Computed values

| Formula | Symmetry | System | Functional | Calculated band gap [eV] |
|---|---|---|---|---|
| Ca2Mg3Ag | R-3m | - | LDA | 0.00 |
| Ga3AlN3P | R3m | -1% biaxial strain in the (0001) plane | HSE06 | 0.90 |